W substituting for Al at the coincidence interface of RuAl(110) with N-terminated TiN(111) (one solute atom per 1.64 nm², matched at 13:21 surface cells, rotated by 11.3°, TiN strained by 1.7% and -1.2%) was studied in DFT-PBEsol (remark: not checked against measurements; an idealized interface, with no sites tried inside the TiN), where its segregation energy from a substitutional site in bulk RuAl (negative if bound) (most stable site) equals 0.04 eV.

Ni_Ru substitutional defect at the coincidence-site interface of RuAl(110) and cubic (3C) SiC(111) with Si termination (substitution at the most compressed Ru site, coverage one solute per 1.64 nm², 13 and 20 surface cells matched, relative rotation 16.1°, SiC strained 0.8% and -1.3%) was studied in DFT-r2SCAN (remark: not checked against measurements; an idealized interface, with no sites tried inside the SiC), where its segregation energy from a substitutional site in bulk RuAl (negative if bound) equals 0.00 eV.

Within DFT-r2SCAN, Cu-for-Al substitution at the CSL interface of RuAl(110) and WC-type TaN(0001) (Ta-terminated) (substitution at the most compressed Al site, coverage one solute per 1.51 nm², 6 and 10 surface cells matched, relative rotation 24.7°, TaN strained 1.6% and -0.5%) (remark: not checked against measurements; an idealized interface, with no sites tried inside the TaN) is found to have a segregation energy from a substitutional site in bulk RuAl (negative if bound) of -0.14 eV.

Within DFT-r2SCAN, Co substituting for Al at the coincidence interface of RuAl(110) with O-terminated α-quartz SiO2(0001) (substituting on the most compressed Al site, one solute atom per 1.26 nm², matched at 10:6 surface cells, rotated by 0°, SiO2 strained by 1.1% and -1%) (remark: not checked against measurements; an idealized interface, with no sites tried inside the SiO2; the partner has distorted; the host has moments that may be an artifact; the interface was relaxed in a higher electronic state) is found to have a segregation energy from a substitutional site in bulk RuAl (negative if bound) of 0.56 eV.

Ru-site P at the [1-10] symmetric tilt Σ3 (112) grain boundary in CsCl-type RuAl (substitutional at the most open Ru site, one solute per 0.87 nm²) was studied in DFT-r2SCAN (remark: not checked against measurements; the host has moments that may be an artifact), where its segregation energy from a substitutional site in bulk RuAl (negative if bound) equals -0.30 eV.

the Cu_Al substitutional defect at the RuAl(110)/Ti(0001) coincidence-lattice interface (1.26 nm² of interface per solute atom, supercell with 10:18 surface cells, rotation angle 5.3°, in-plane strains in Ti of -2.2% and -4.2%) was studied in RPBE (remark: not checked against measurements; an idealized interface, with no sites tried inside the Ti; a lower structure may exist; a lower, rearranged form isn't counted), where its segregation energy from a substitutional site in bulk RuAl (negative if bound) (most stable site) equals -0.59 eV.